Calculated properties

Calculations on an In atom (with a share of the trapped electrons; neighbours O at 2.05, 2.20 and 2.29 Å; H at 1.79 Å; nearest metal In at 2.85 Å; 1.79 Å from the defect) at an O vacancy holding one H (charge -1; as H on metal; the missing O was bonded to 3 In; nearest metals In at 1.9 Å, In at 1.9 Å, In at 2.0 Å, Zn at 2.9 Å and Ga at 3.5 Å) in non-crystalline InGaZnO₄ formed by cooling at 3 kelvin per picosecond with LAK ΔSCF on r²SCAN geometries (remark: not checked against measurements; a learned potential made the glass; metals trap two of the electrons, and in HSE06 such forms are almost never as stable as charge +1; includes a lasting rearrangement of the glass; without the cell's charged background, about 0.2 eV higher per unit of positive charge) yield an In 3d core-level binding energy shift relative to the In average in the defect-free film of -0.28 eV.